{"formula": "Ge(100)-(2×1):Br with one Br per dimer atom", "case": "etch step (*Ge)GeBr3 + HBr(g) → *GeH + GeBr4(g) (HBr breaking the last Ge-Ge back bond; once the site has reacted with 2 HBr), 1.28 nm² cell", "xc": "rev-vdW-DF2//r2SCAN+rVV10", "remark": "r2SCAN+rVV10 missed its lab check on barriers; a barrierless path may exist; a higher saddle may lie on the way; includes the strain of a crowded layer; may include the relief of strain in an etched pit; the saddle covers only a later part of the step; the saddle covers only part of the step", "backward barrier from the surface-bound products [eV]": 1.55}
{"formula": "fluorinated alpha-Al2O3(0001), 15.3 F/nm²", "case": "ligand transfer F* + CCl4 → Cl* + CFCl3, which hands Cl to a top Al atom (originally bonded to 3 O and 3 F), 1.37 nm² cell", "xc": "HSE06-D3(BJ)//r2SCAN+rVV10", "remark": "r2SCAN+rVV10 missed its lab check on barriers; a lower path may exist; a surface atom is also pulled from its site; its electronic state is in doubt", "backward barrier from the adsorbed product state [eV]": 0.47}
{"formula": "Si dangling bond, Si_3 backbonds, near the SiO2/Si0.75Ge0.25(001) interface with Si0.75Ge0.25 pseudomorphic to Si", "case": "0.8 Å into the Si0.75Ge0.25 from interface 2, total charge 0, reaction: Si-F → bare Si + F in a nearby bond", "xc": "HSE06", "remark": "one path at one site in one model; the bonds that change differ from those named; the products have a lower arrangement; not checked against measurements", "E_TS − E_FS [eV]": 0.19, "ΔE_rxn [eV]": 2.37}
{"formula": "Si(110), with one F on each top Si atom", "case": "etch step (*Si)(*SiF)2SiF + Cl(g) → (*Si)(*SiF)SiClF + *SiF• (Cl• breaking the Si-Si chain bond), 1.25 nm² cell", "xc": "r2SCAN+rVV10", "remark": "this method missed its lab check on barriers; a barrierless path may exist; a lower path may exist; any barrier to the etchant's arrival is left out; other bonds change too; semilocal DFT tends to lower or remove radicals' barriers; the saddle covers only a later part of the step; the saddle covers only part of the step; the saddle may be that of another motion", "E_a (reverse) [eV]": 1.12}
{"formula": "SiO2(101) (α-cristobalite, 4.9 single silanols/nm²)", "case": "reaction O-Mg(C5H5)* + N2H4 → O-Mg(NHNH2)* + CpH (co-reactant's ligand exchange; following O-H* + MgCp2 → O-Mg(C5H5)* + CpH; the grafted Mg is bonded to one O and one OH of the surface), 1.63 nm² cell", "xc": "HSE06-D3(BJ)//r2SCAN+rVV10 with a ωB97M-V cluster correction", "remark": "r2SCAN+rVV10 missed its lab check on barriers; a lower path may exist; other bonds change too", "backward activation energy from the adsorbed product complex [eV]": 0.82, "overall ΔE‡ including the desorption step (greatest rise from any state to any that follows it) [eV]": 1.38}